Calculated properties

Compound, Theory, Remark, Standard deviation over sites of the effective correlation energy U [eV]
substitutional nitrogen impurity (N_O) in an amorphous oxide of Ga and Zn in the atomic ratio 1:1, HISS, "a learned potential made the glass; not checked against measurements, and a related check on crystals missed; a single hole may be bound too weakly", 0.48